{"compound": "SrAu4Sb", "space_group": "F-43m", "system": "neutral B interstitial, 24-atom cell, from the pure elements", "method": "GGA-PBEsol", "formation energy [eV]": 1.4}